Calculated properties

Task: estimate the DFT-LDA result for a (100) slab of cadmium antimonide (CdSb) (space group Pbca) (12.8 Å film).
Answer: E$_{vac}$ − E$_{VBM}$ 4.82 eV